Simulation summary

1. As5 Ga3 In3 P1 (Pm), Zn_In (next to 2 As and 2 P), 1 in 6: r2SCAN+SOC (remark: doubtful: it includes the strain energy of another functional's geometry) substitution energy E_sub 0.63 eV
2. ordered Hg0.5Zn0.5Te (Pmn21), Bi_Te (next to 3 Hg and 1 Zn), 1 in 16: rev-vdW-DF2 (remark: doubtful: it includes the strain energy of another functional's geometry) substitution energy E_sub 1.23 eV
3. Al28 As12 In7 S2 Sb21 (P1), far pair: r2SCAN+SOC (remark: doubtful: it includes the strain energy of another functional's geometry) E(pair) − E(isolated defects) 0.077 eV
4. thortveitite-type In2Ge2O7 (C2/m), Cu substituting for Ge, 1 in 6: PBEsol net spin magnetization integrated over the cell 1 μ_B, largest atomic spin magnetic moment 0.321 μ_B
5. Fe6NiPt intermetallic (P4/mmm): r2SCAN average volume per atom 12.3 A^3/atom
6. ordered W0.25Mo0.75S0.5Te1.5 (Pm), V_Te[0] (site 1 of 6), 24-atom cell: HSE06+D3(BJ) DOS within ~0.4 eV of E_F 0.239 states/eV per atom
7. Pt1 S1 Se1 (P-3m1): rVV10 average volume per atom 20.5 A^3/atom
8. 2H-niobium disulfide, Br_S, 6.25% Br: SG4 (remark: doubtful: the cells may differ in a second way, such as a distortion that only some of them made, so their differences needn't come from the stated change) DOS within ~0.4 eV of E_F 0.580 states/eV per atom
9. Y3RhPd2Sn3 intermetallic (P-62m), (10-10)-oriented surface, 13.0 Å film: HSE06 (remark: doubtful) vacuum work function 3.13 eV
10. HfPtGe (P-62m), (10-10) surface, 11.6 Å film: r2SCAN+SOC DOS within ~0.2 eV of E_F 0.605 states/eV per atom
11. gadolinium zirconium oxide (Gd2ZrO5) (Cmcm), (0 0 1)-oriented surface, 10.9 Å film: PBEsol largest atomic spin magnetic moment 6.836 μ_B
12. niobium gold selenide (NbAuSe2) (P63/mmc), (10-10)-oriented surface, 8.9 Å film: r2SCAN average nearest-neighbour interatomic distance 2.493 Å, z_max − z_min of the slab's atomic positions 7.084 Å, shortest interatomic distance d_min 2.448 Å